## KNaLiBr$_{3}$ [P2$_{1}$/m]
r²SCAN+rVV10 results
electron DOS effective mass: 0.38 m0
effective density of states for electrons at T = 300 K: 5.9e+18 per cm³
energy separation to the next conduction band: 1.14 eV
hole mass: 3.6 m0
valence-band density-of-states effective mass: 5.6 m0
valence-band effective DOS at 300 K: 3.3e+20 per cm³